Simulation summary

## Ti2ZrPb3O9 [Pmm2]
G0W0@r2SCAN (with r2SCAN's spin-orbit coupling added) results
calculated direct QP gap (G₀W₀+SOC): 4.00 eV
calculated offset of the smallest direct gap above the band gap in G0W0 with SOC: 0.27 eV

## ScMn3Bi4O12 [C2]
hybrid DFT (HSE06) results
E_f: -1.70 eV/atom

## Gd2SrO4 [Pnma], interstitial Cd atom (Cd(i))
DFT (r2SCAN) results
change in cell volume induced by one extra cadmium atom: 25.3 Å^3
change in total magnetic moment of the cell on adding one Cd atom: 0.00 Bohr magnetons

## Mn4FeGa [Immm]
r2SCAN+rVV10 results
shear modulus: 63 GPa
elastic modulus (E): 157 GPa

## Si19Te8 [R3c], Sb substitutional on Te (SbTe)
the study of a defect (r2SCAN, against HSE06's band edges) results
formation energy of the defect with the Fermi level at mid-gap, under growth conditions that favour it: 0.25 eV

## BiSb3Se6 [P21/m]
r2SCAN+rVV10 results
ρ_calc: 6.23 g/cc
energy above the convex hull of competing phases: 4 meV per atom
atomisation energy per atom: 3.04 eV/atom

## ScMoN2 [R-3m]
DFT (r2SCAN) results
E_f: -1.30 eV/atom

## Ga8FeSc2 [P4/mmm]
DFT (r2SCAN) results
volume per atom: 16.4 Å3/atom

## CdMgSe2 [P-4m2], neutral Se-site vacancy (VSe), Se-rich
r2SCAN+rVV10 results
E_f: 3.44 eV

## Cu3AsTe4 [I-42m]
r2SCAN+rVV10 results
E_f: -0.04 eV/atom

## CuGeAsSe [Pmn21]
hybrid DFT (HSE06) results
net magnetization: 0.00 μ_B/atom

## Mn5V3Ti4 [Amm2], (1 2 0) surface
DFT (r2SCAN) results
specific surface energy: 2.33 J/m^2